First-principles data

When ordered Ga<sub>0.25</sub>Al<sub>0.75</sub>P (Pmm2, no. 25) (biaxially strained by -0.75% in the (100) plane) is calculated with GAM, the volume is 20.3 Å³/atom.
We ran r2SCAN meta-GGA on Cd<sub>2</sub>Ca<sub>3</sub>As<sub>4</sub> (C2/m, no. 12) and found that its volume is 24.2 Å³/atom.